Computed values

According to TASK, LiSi₂C₂ (space group R3̄m, No. 166) has a calculated smallest vertical gap minus fundamental gap at the TASK level of 1.46 eV.
According to r2SCAN+U, TaMo₂B₃O₁₂ (space group I4₁/amd, No. 141) has a r2SCAN+U full-QHA orientation-averaged linear expansion coefficient αL(300 K) of 3.0 ×10⁻⁶ K⁻¹, a r²SCAN+U fraction of the positive part of CTE(300 K) compensated by modes with γi < 0 of 7 % and a thermoelastic relaxation strength at 300 K (r2SCAN+U) of 2.22 parts per thousand.
In the lab, Ag0.5In2.5S4 (alloy, spinel, Fd-3m) shows a density of 4.92 g/cm³ (X-ray density). At the r²SCAN level, AgIn₅S₈ (space group R3̄m, No. 166) (spin-unpolarized) shows a density of 4.83 g/cc, a cohesive energy Ec of 3.43 eV atom⁻¹ and a D(EF) of 0.025 per eV per atom.
According to r2SCAN, from the elastic constants, MgGeTeO₆ (space group P4₂nm, No. 102) has a longitudinal sound velocity vl (polycrystalline average) of 7.86 km/s, a transverse elastic wave velocity vt of the polycrystalline material of 4.54 km/s and a Debye temperature θD calculated from elastic constants of 679 K.